HSE gives Ba4 Ca1 F25 In4 N1 O1 Ra1 in Pm a calculated min. direct gap of 2.89 eV.
r²SCAN predicts that the (001) surface of V6InGa in P4/mmm (remark: may be polar) has a surface energy of 2.08 J/m^2.
r²SCAN gives ZnWN2 in P3m1 a ΔH_f of -0.41 eV per atom.
derived from the RPA on the spins' coupling (on r2SCAN+U's orbitals) predicts that spinel MnFe2O4 in Fd-3m has an absolute total-energy difference between ferromagnetic order and the most favorable alternative spin ordering in the random-phase approximation of 161 meV per magnetic atom.
HSE06+D3 gives Mn1 Sb2 Se5 in P21/m (remark: the magnetic order is undecided) a net magnetization of 0.00 Bohr magnetons per atom.
r²SCAN predicts that GeSiO4 in P-421m has a V/N of 8.5 Å³ per atom.
Measurements on Br2 Sr1 (P4/n) find a density of 4.22 g/cm³ (288 to 298 K) and a cohesive energy of 271.8 kcal/mol, or 3.929 eV per atom (298 K). r²SCAN predicts that Br2 Sr1 in Pbca has a crystallographic density D_x of 4.03 g/cm^3, an E_compound − E_competing phases of -829 meV per atom and an E_coh per atom of 3.91 eV per atom.
r²SCAN gives Co6 Ir1 Pd1 in Fm-3m a V/N of 12.1 Å³ per atom.